Computed values

r2SCAN+D4 gives a neutral Ag-site vacancy (VAg) (next to 8 Ag and 4 Al) in Ag3 Al1 in C2/c (32-atom supercell) a DOS within ~0.4 eV of EF of 0.287 states/eV per atom.
DFT-PBEsol gives Al9 Sr1 Y2 in R-3m a DOS within ~0.4 eV of EF of 0.444 states/eV per atom.
r2SCAN+rVV10 gives Ge2 P1 S3 Sc6 in P-1 a DOS within ~0.4 eV of EF of 0.230 states/eV per atom.
revTPSS predicts that Cr1 Sb3 Se8 in R-3m has a DOS within ~0.4 eV of EF of 0.311 states/eV per atom, a spin polarisation near the Fermi level of -0.35 % and a maximum spin magnetic moment on a single atom of 2.662 μB.
OFR2 predicts that neutral C at an interstitial site (C_i) in Ir1 O4 Ru1 in Cmmm (24-atom supercell) has a DOS within ~0.4 eV of EF of 0.446 states/eV per atom.
HSEsol predicts that substitutional Au on the Hf site (AuHf) (4-fold site) in Hf3 Si2 in P4/mbm (1 out of 24) has a DOS within ~0.4 eV of EF of 0.461 states/eV per atom.
DFT-HSE06 gives substitutional Ag on the Cu site (AgCu) in Cu2 Ga2 Mg1 Sc1 in P-3m1 (1 out of 12) a DOS within ~0.4 eV of EF of 0.340 states/eV per atom.
optB88-vdW predicts that a neutral C-on-N antisite (site 4 of 5) in Hf5TiCN5 in Pm (24-atom cell) has a DOS within ~0.4 eV of EF of 0.296 states/eV per atom.
DFT-r2SCAN gives Mo2 Se8 Ta1 Ti1 in Pmm2 a DOS within ~0.4 eV of EF of 0.541 states/eV per atom.
r2SCAN+rVV10+SOC predicts that Ag6 Ca5 Sr1 in P2/m has a DOS within ~0.4 eV of EF of 0.656 states/eV per atom.
optB88-vdW+SOC gives Cr2 Ti1 in Fd-3m a DOS within ~0.4 eV of EF of 0.727 states/eV per atom.
DFT-PBEsol gives a neutral La-site vacancy (VLa) in La3 Sc1 Se8 Y3 in R-3m (30-atom supercell) a DOS within ~0.4 eV of EF of 0.420 states/eV per atom.